Calculated properties

Crystal  Symmetry  System  Functional  Remark  Result
SiC (carborundum)  #186  wurtzite-type, stretched along [2-1-10] with transverse and shear stresses relaxed to zero  r2SCAN  -  tensile Cauchy stress σ at a strain of 30% 62.2 GPa; tensile Cauchy stress σ at a strain of 32.5% 61.7 GPa; tensile Cauchy stress σ at a strain of 35% 60.7 GPa
NbN  Fm-3m  in tension along [221], other stresses relaxed  PBEsol  in r2SCAN the structure is unstable, or nearly so, even before it's strained  tensile Cauchy stress σ at a strain of 27.5% 53.8 GPa; tensile Cauchy stress σ at a strain of 30% 56.1 GPa; tensile Cauchy stress σ at a strain of 32.5% 56.6 GPa; tensile Cauchy stress σ at a strain of 35% 56.0 GPa; tensile Cauchy stress σ at a strain of 37.5% 55.5 GPa; tensile Cauchy stress σ at a strain of 40% 54.5 GPa
CoSi  P213  B20 structure, in tension along [111], other stresses relaxed  PBEsol  -  tensile Cauchy stress σ at a strain of 30% 32.0 GPa
IrAl3  #194  Na3As structure, under uniaxial tensile stress along [2-1-10]  PBEsol  -  tensile Cauchy stress σ at a strain of 1% 0.93 GPa; tensile Cauchy stress σ at a strain of 2.5% 2.69 GPa